Compound; Symmetry; Case; Theory; Remark; Result
trigonal Zn2Hg4Se5Te; P3m1; under biaxial strain of +2% in the (10-10) plane; Stillinger-Weber (force field); -; "energy relative to the unstrained cell 5.506 meV/atom; mean in-plane stress, positive in tension 1.616 GPa"
cubic Ni3SnN; Pm-3m; under biaxial strain of -3% in the (111) plane; HISS; doubtful: the k-mesh, or the interpolation on it, may be too coarse; "energy relative to the unstrained cell 0.649 meV/atom; mean in-plane stress, positive in tension -3.558 GPa"
tetragonal Ba4PBiO; I4mm; +1.5% [100]/[001] shear strain; vdW-DF-cx; -; "energy relative to the unstrained cell 0.371 meV/atom; shear stress 0.232 GPa"
C54 RuAl2; -; under biaxial strain of +0.5% in the (100) plane; DFT (LDA); -; "energy relative to the unstrained cell 0.824 meV/atom; mean in-plane stress, positive in tension 2.030 GPa"
γ-InSe; R3m; +2.4% biaxial strain in the (0001) plane; DFT (LDA); -; "energy relative to the unstrained cell 7.482 meV/atom; mean in-plane stress, positive in tension 1.718 GPa"
gamma-SrRh2As2; -; uniaxial [001] strain of +2.4%; CHGNet 0.3.0 (machine-learned potential); -; "energy relative to the unstrained cell 1.146 meV/atom; uniaxial stress, positive in tension 0.807 GPa"
InN; -; +1.5% [1-100]/[0001] shear strain; PET-OMat-S (machine-learned potential); -; "energy relative to the unstrained cell 0.599 meV/atom; shear stress 0.781 GPa"
PtTe2; P-3m1; -0.5% uniaxial strain along [11-20]; PET-OMat-S (machine-learned potential); -; "energy relative to the unstrained cell 0.176 meV/atom; uniaxial stress, positive in tension -0.462 GPa"
AlB2-type ZrB2; -; under biaxial strain of +0.5% in the (10-10) plane; MACE-MPA-0 (machine-learned potential); -; "energy relative to the unstrained cell 0.965 meV/atom; mean in-plane stress, positive in tension 2.957 GPa"
RbAg3Te2; P-3m1; -0.8% biaxial strain in the (0001) plane; DFT (r2SCAN); -; "energy relative to the unstrained cell 0.361 meV/atom; mean in-plane stress, positive in tension -0.198 GPa"
full-Heusler Co2FeSi; -; under biaxial strain of +0.75% in the (001) plane; PET-OMat-S (machine-learned potential); -; "energy relative to the unstrained cell 0.531 meV/atom; mean in-plane stress, positive in tension 1.077 GPa"
monoclinic Pt3TeS2Se3; Cm; uniaxial [010] strain of -1%; r2SCAN+rVV10; -; "energy relative to the unstrained cell 0.823 meV/atom; uniaxial stress, positive in tension -1.211 GPa"
monoclinic PbCd3S4; Cm; (100) biaxial strain, ε∥ = +3%, ε⊥ = 0; DFT-PBEsol; -; "energy relative to the unstrained cell 13.39 meV/atom; mean in-plane stress, positive in tension 2.635 GPa"
rhombohedral In3GaS3Se3; R3; under biaxial strain of -3% in the (0001) plane; DFT-PBEsol; -; "energy relative to the unstrained cell 18.92 meV/atom; mean in-plane stress, positive in tension -4.579 GPa"
tetragonal MoFe3Si2; P4/mmm; uniaxial ε_[001] = +1.6%, ε⊥ = 0; MACE-MPA-0 (machine-learned potential); -; "energy relative to the unstrained cell 2.884 meV/atom; uniaxial stress, positive in tension 4.955 GPa"
trigonal Sc2InN3; P-3m1; (0001) biaxial strain, ε∥ = -3.6%, ε⊥ = 0; TM; -; "energy relative to the unstrained cell 55.26 meV/atom; mean in-plane stress, positive in tension -21.51 GPa"